Q: What does HISS give for CaLa2SiN [P4/mmm]?
A: The calculated electronic band gap is 0.0 eV.

Q: What does PBEsol give for rhombohedral Ba3Ta2O8 [R-3m]?
A: The calculated electronic band gap is 4.5 eV.

Task: estimate the HSE06 result for Hf3Zn2Sn [P4/mmm].
Answer: calculated electronic band gap 0.0 eV

Q: What does PBEsol give for Cs5CuO2Te [P4/mmm] (at 1 GPa)?
A: The calculated electronic band gap is 0.8 eV.

Task: estimate the HSE06 result for tetragonal Al3NP2 [P-4m2] (+1.5% axial strain in the [001] direction).
Answer: calculated electronic band gap 1.1 eV

Task: estimate the r2SCAN result for cubic In3Au4Sn [Im-3m].
Answer: calculated electronic band gap 0.0 eV

Task: estimate the HISS result for cubic HfRuRhIn [F-43m].
Answer: calculated electronic band gap 0.0 eV

Task: estimate the HSE06 result for tetragonal NaGaVO4 [I-4].
Answer: calculated electronic band gap 2.6 eV

Q: What does r2SCAN give for monoclinic AuAsTe4 [C2/m] (at a pressure of 6 GPa)?
A: The calculated electronic band gap is 0.0 eV.

Q: What does TASK give for trigonal RbNaTeCl6 [P312] (-1.2% axial strain in the [1-100] direction)?
A: The calculated electronic band gap is 3.9 eV.

Task: estimate the PBEsol+D3(BJ) result for triclinic C4F12P2 [P-1] (at a pressure of 1 GPa).
Answer: calculated electronic band gap 3.8 eV

Task: estimate the PBEsol+D3(BJ) result for monoclinic Na2CuGaF6 [C2/m].
Answer: calculated electronic band gap 2.4 eV